We ran AM05 on a neutral Si vacancy (next to 3 C) in CSi3 (space group P3m1) (36-atom cell, Si-rich) (remark: doubtful: it includes the strain energy of another functional's geometry) and found that its formation energy is -0.5 eV.
When a neutral Si vacancy (4-fold site) in Si2CGe (space group P63mc) (32-atom cell, from the pure elements) is calculated with GGA-PBE (remark: doubtful), the formation energy is -0.4 eV.
When neutral $\mathrm{V_{Mo}}$ in MoTiN$_2$ (space group P-6m2, #187) (36-atom supercell, referenced to the pure elements) is calculated with GGA-PBE, the formation energy is 2.7 eV.
We ran r²SCAN on neutral $\mathrm{Al_{Zr}}$ in tetragonal zirconium trialuminide (aluminum-rich, 40 atoms/cell) and found that its formation energy is 1.0 eV.
We ran PET-OMAD-S (machine-learned potential) on neutral $\mathrm{Sn_{Ge}}$ (next to 1 Ge and 3 Sn) in Sn$_3$Ge$_5$ (space group P-43m, #215) (germanium-rich, 32 atoms/cell) and found that its formation energy is 0.0 eV.
We ran PET-OMat-S (machine-learned potential) on neutral $\mathrm{Ni_{Co}}$ in Al$_4$NiCoRu$_2$ (space group R-3m, #166) (32-atom supercell, referenced to the pure elements) and found that its formation energy is -0.1 eV.
When neutral $\mathrm{V_{Si}}$ (site 3 of 4) in Si$_4$CGe$_3$ (space group R3m, #160) (32-atom supercell, referenced to the pure elements) is calculated with GGA-PBEsol, the formation energy is 1.4 eV.
When neutral $\mathrm{Nb_{Ta}}$ (5-fold site) in NbTaO$_5$ (space group Pmm2, #25) (28-atom supercell, referenced to the pure elements) is calculated with DFT-LDA (remark: doubtful: it includes the strain energy of another functional's geometry), the formation energy is 0.5 eV.
When a neutral Be-on-Si antisite in ZrBeSi (space group P63/mmc) (24-atom cell, from the pure elements) is calculated with SevenNet-l3i5 (machine-learned potential), the formation energy is 1.3 eV.
We ran GGA-PBEsol on neutral $\mathrm{V_{S}}$ in hexagonal lanthanum oxysulphide (30-atom supercell, referenced to the pure elements) and found that its formation energy is 4.9 eV.
We ran rev-vdW-DF2 on neutral $\mathrm{V_{Se}}$ (site 3 of 4) in a sheet of BiSb$_3$Se$_4$Te$_2$ (20-atom supercell, referenced to the pure elements) (remark: doubtful: it includes the strain energy of another functional's geometry) and found that its formation energy is 1.3 eV.
We ran PET-MAD-S 1.6+D3(BJ) (machine-learned potential) on neutral $\mathrm{Te_{Sb}}$ (site 1 of 3) in BiSb$_3$SeTe$_5$ (space group Cm, #8) (30-atom supercell, referenced to the pure elements) and found that its formation energy is 1.0 eV.
When neutral $\mathrm{V_{Pt}}$ in face-centered cubic platinum (27-atom supercell, referenced to the pure elements) is calculated with GGA-PBE, the formation energy is 0.6 eV. In the lab, Pt (Fm-3m) shows a vacancy formation energy of 1.5 eV (approximate).
We ran MACE-MPA-0 (machine-learned potential) on neutral $\mathrm{V_{Mg}}$ in dimagnesium silicide (Mg$_2$Si) (space group Fm-3m, #225) (silicon-rich, 24 atoms/cell) and found that its formation energy is 1.1 eV.
We ran r²SCAN on a neutral B interstitial in B2 NiAl (space group Pm-3m) (32-atom cell, Al-rich) and found that its formation energy is 3.2 eV.
When a neutral Na vacancy in Na2FeCoF6 (space group C2/m) (30-atom cell, from the pure elements) is calculated with AM05 (remark: doubtful: it includes the strain energy of another functional's geometry), the formation energy is 2.1 eV.